Calculated properties

Task: estimate the r2SCAN result for cadmium(II) telluride.
Answer: single-crystal elastic constant C44 20.05 GPa, Voigt-Reuss-Hill Poisson ratio ν_VRH 0.344, polycrystalline longitudinal elastic wave velocity vl 3.246 km/s, aggregate shear-wave velocity VS 1.583 km/s and elastic Debye temperature θD 161.4 K
When it is measured, the C44 is 20.18 GPa (zinc blende, 298 K), the Poisson's ratio is 0.4, the longitudinal speed of sound is 3.4 km/s (zincblende, 300 K), the transverse speed of sound is 1.7 km/s (zincblende, 300 K) and the Debye temperature is 158 K.

Q: What does OFR2 give for monoclinic Zr2Pt2Se5Te3 in No. 6 (uniaxial strain ∥ [100]: -1.6%)?
A: The computed VBM–CBM gap is 0.00 eV.

Task: estimate the r2SCAN result for tetragonal Hf2OCl5 in No. 139.
Answer: cell volume per atom 27.3 Å³ per atom

Q: What does PBEsol give for Pt4CoRhCu8 in P2/m?
A: The average nearest-neighbor distance at the 12-coordinate Rh site is 2.604 angstrom.